Simulation summary

HSE06 predicts that Cl substituting for C in 4H-silicon carbide (h configuration on the C sublattice, M(q = 0) = 1 μ_B, M(q = -1) = 0 μ_B) (remark: such barriers missed their lab check, and real ones can be far lower) has a classical barrier for electron capture at charge state 0 (configuration-coordinate diagram) of 0.01 eV and an E_b (Marcus), electron capture, q = 0 of 0.02 eV.